- Ir$_{2}$NiMn (space group I$\bar{4}$m2): r²SCAN mean net atomic charge of Mn from Bader analysis 0.92 e, mean net atomic charge of Ni from Bader analysis 0.13 e, mean net atomic charge of Ir from Bader analysis -0.53 e